DFT-r2SCAN gives IrAlO<sub>4</sub>(100) surface (Cmmm, orthorhombic) (6.2 Å slab) a density of states within about 0.2 eV of the Fermi energy of 0.429 states/eV per atom.
DFT-PBEsol predicts that the (110) surface of Au4Ag7Sb (C2/m) (11.2 Å film) has a density of states within about 0.2 eV of the Fermi energy of 0.275 states/eV per atom.
DFT-HSE06 predicts that Pd<sub>2</sub>AsTe(11-20) surface (P-6m2, hexagonal) (7.9 Å slab) has a density of states within about 0.2 eV of the Fermi energy of 0.374 states/eV per atom.
DFT-PBEsol gives the (001) surface of TaPt2Pd (Pmmn) (14.5 Å film) a density of states within about 0.2 eV of the Fermi energy of 0.467 states/eV per atom.
DFT (LDA) gives the (11-20) surface of MgVN2 (R-3m) (4.3 Å film) a density of states within about 0.2 eV of the Fermi energy of 0.352 states/eV per atom and a maximum spin magnetic moment on a single atom of 0.004 μ_B.
sX-LDA predicts that ZrB<sub>12</sub>(001) surface (Fm-3m, cubic) (7.4 Å slab) has a density of states within about 0.2 eV of the Fermi energy of 0.205 states/eV per atom.
TASK gives alpha-Ti<sub>2</sub>O<sub>3</sub> a density of states within about 0.2 eV of the Fermi energy of 0.354 states/eV per atom.
HISS gives the (11-20) surface of TiNbMo4Ru2 (R-3m) (6.6 Å film) a density of states within about 0.2 eV of the Fermi energy of 0.705 states/eV per atom.
DFT-HSE06 predicts that Sc4Zn3Al (R-3m) has a density of states within about 0.2 eV of the Fermi energy of 0.509 states/eV per atom.
DFT-r2SCAN predicts that Ni<sub>5</sub>Si(10-10) surface (P-62m, hexagonal) (3.7 Å slab) has a density of states within about 0.2 eV of the Fermi energy of 0.767 states/eV per atom, a near-E<sub>F</sub> spin polarization of -50.12 % and a maximum spin magnetic moment on a single atom of 0.598 μ_B.
HISS gives Ti<sub>2</sub>CrCN<sub>2</sub>(001) surface (Immm, orthorhombic) (13.3 Å slab) a density of states within about 0.2 eV of the Fermi energy of 0.160 states/eV per atom, a near-E<sub>F</sub> spin polarization of -26.37 % and a maximum spin magnetic moment on a single atom of 2.533 μ_B.
HISS gives Zr<sub>3</sub>Ir<sub>2</sub>PdAl<sub>3</sub> (P-62m, hexagonal) a density of states within about 0.2 eV of the Fermi energy of 0.314 states/eV per atom.